DFT results

r²SCAN gives a (121)-oriented MgCu<sub>5</sub>Cd<sub>4</sub> surface (P4/m) a work function of 4.39 eV.
r²SCAN predicts that a (100)-oriented Sc<sub>2</sub>SnTe<sub>4</sub> surface (Pnma) has a surface energy of 0.28 J/m2.
r2SCAN+U+rVV10, at 0 K, by one route gives R-phase BFO a spontaneous polarisation of 99.1 μC/cm². Measurements on it find a spontaneous polarisation of 100 μC/cm² (distorted perovskite, approximate).
HSE06+D3 gives Sb<sub>4</sub>Te<sub>3</sub>Se<sub>3</sub> (R3m) a volume of 27.8 Å³/atom.
rev-vdW-DF2 gives yttrium sesquitelluride (Y<sub>2</sub>Te<sub>3</sub>) (C2/m) a formation energy of -1.39 eV/atom.
GGA-PBEsol gives a (01-12)-oriented LiPtGa surface (P-3m1) a work function of 4.15 eV.
HSE predicts that CsTlP<sub>2</sub>S<sub>6</sub> (Imm2) has a calculated band gap of 2.86 eV.
r2SCAN+rVV10 gives In<sub>2</sub>AlSb<sub>3</sub> (I-4m2) a volume of 32.7 Å³/atom.